Computed values

We ran HISS on O vacancy decorated with 2 H atoms near the amorphous HfO2/amorphous InGaZn4O7 interface (0.9 Å into the a-InGaZn4O7 from interface 2) (remark: one site in one model; a metastable level in HSE06; the passivant doesn't stay bonded at the defect; the defect moves or rebonds away from this site; a nearby site is lower; a lower state of another sort isn't counted; its depth differs with its charge; the same calculation in HSE06 missed its lab check) and found that its Et − Ev (+4/+3), a-InGaZn4O7 is 1.92 eV.
When defect complex of an oxygen vacancy and an added nitrogen atom near the a-Al2O3/a-InGaZn4O7 heterointerface (6.4 Å into the a-InGaZn4O7 from interface 1) is calculated with HISS (remark: one site in one model; a metastable level in HSE06; the glass itself may hold the carrier; includes a wider rearrangement of the stack; the same calculation in HSE06 missed its lab check), the Et − Ev (+1/0), a-InGaZn4O7 is 2.54 eV.